[r2SCAN+rVV10] GeSbS (Pnna), at 300 K: median group velocity of heat-carrying phonons along the direction of highest thermal conductivity = 1.6 km s⁻¹, median relaxation time of heat-carrying phonons along the highest-κ direction = 46 ps
[DFT-r2SCAN] TiHf7O16 (P1) (remark: signs depend on the cell's orientation): second harmonic generation (SHG) coefficient d31 = -0.51 pm/V, second harmonic generation (SHG) coefficient d14 = -0.42 pm/V, second harmonic generation (SHG) coefficient d32 = 0.37 pm/V, second harmonic generation (SHG) coefficient d33 = 0.15 pm/V